DFT results

Compound; Case; Method; Remark; A_iso(⁹⁵Mo) [MHz]; Molybdenum-95 axial hyperfine coupling b (A∥ = a + 2b) [MHz]
sapphire (Al2O3); Mo_i defect, charge +1, spin 1/2, about Ci symmetry, nucleus: Mo with 6 O at 2.12 to 2.14 Å and 2 Al at 2.26 Å, part of the defect and with the most spin; PBEsol on HSE06 geometries; "transition-metal guests' couplings missed their lab check; the orbital term is left out, and may be large"; 71.2; -24.0